First-principles data

When orthorhombic Mg₃Sc₂Y₃ in Immm, #71 is calculated with r2SCAN meta-GGA, the D(EF) is 1.13 per eV per atom.
When monoclinic O₇P₂Sr₂ in C2/m, #12 is calculated with r2SCAN meta-GGA (remark: elastically unstable), the C11 is 173 GPa, the C12 is 45.5 GPa, the C13 is 57.6 GPa, the C22 is 123 GPa, the C23 is 72.0 GPa and the C33 is 107 GPa.